Ta$_{2}$ReOs (space group Fm$\bar{3}$m) by r²SCAN -> formation energy -0.43 eV/atom